crystal & system & method & remark & core-level N 1s binding-energy shift (relative to N bonded to 2 C and Ta in gaseous Ta(NtBu)(NEt2)3) [eV] \\
\hline
hydroxylated monoclinic HfO2(001), with 7.6 bridging OH per nm² & N atom (in C12H29N3Ta; bonded to 2 C and Ta, and to Hf of the surface) of the adsorbed product of the step O-H* + Ta(NtBu)(NEt2)3 → O-Ta(NtBu)(NEt2)2* + HNEt2, coverage 0.95 per nm² & PBEsol ΔSCF on r2SCAN+rVV10 geometries & not checked against measurements; the product may have lower forms & -0.10 \\